Computed values

The (100) face of AgRaSF (space group P4/nmm) (t_film = 6.4 Å) was studied in r²SCAN, where its calculated band gap Eg equals 1.86 eV. Within HISS, Cs2MnF2Cl4 (space group I4/mmm) is found to have a calculated band gap Eg of 2.44 eV. Mn₂YSi₂ (space group I4/mmm) was studied in TM, where its calculated band gap Eg equals 0.00 eV. Zr₃S₂Se₃Te (space group Cm) was studied in HSE06+D3, where its calculated band gap Eg equals 0.47 eV. Within HSE, the (110) surface of Sc4RuPd3 (space group P4/mmm) (9.1 Å film) is found to have a calculated band gap Eg of 0.00 eV. Within r²SCAN+SOC, the (100) surface of TaMo8 (space group I4/mmm) (9.4 Å film) is found to have a calculated band gap Eg of 0.00 eV. Within r²SCAN+D4, the (010) surface of MgHgZnTe3 (space group Cm) (8.9 Å film) is found to have a calculated band gap Eg of 1.97 eV. Within HISS+SOC, the (010) surface of Mg2TaN3 (space group C2/m) (4.6 Å film) is found to have a calculated band gap Eg of 0.67 eV.